At the r2SCAN+rVV10 level, Ba2GaRh2 in R-3m shows a magnetic moment per atom of 0.14 μ_B/atom. At the r²SCAN level, Mn3RuS6 in R-3 shows a magnetic moment per atom of 1.10 μ_B/atom. At the r²SCAN level, Na2TcF7 in C2/c shows a magnetic moment per atom of 0.00 μ_B/atom. At the r²SCAN level, Zr2Ga in P-62m shows a magnetic moment per atom of 0.00 μ_B/atom. According to r2SCAN+U, spinel CdFe2O4 in Fd-3m has a magnetic moment per atom of 0.00 μ_B/atom. At the r2SCAN+rVV10 level, Br6CsHTc in P-1 shows a magnetic moment per atom of 0.00 μ_B/atom. According to r2SCAN+U, NiO6Si2Sr in C2/c has a magnetic moment per atom of 0.00 μ_B/atom. At the r²SCAN level, Au12MnPd3 in P4/mmm shows a magnetic moment per atom of 0.00 μ_B/atom. According to r²SCAN, Zr3MnB7 in Cmcm has a magnetic moment per atom of 0.16 μ_B/atom. At the r2SCAN+U level, Ac2CuNiO6 in Fm-3m shows a magnetic moment per atom of 0.10 μ_B/atom. According to r2SCAN+rVV10, CeCuSe4Sr in P21/m has a magnetic moment per atom of 0.00 μ_B/atom. According to r2SCAN+rVV10, CsEuPSe4 in P21/m has a magnetic moment per atom of 0.00 μ_B/atom.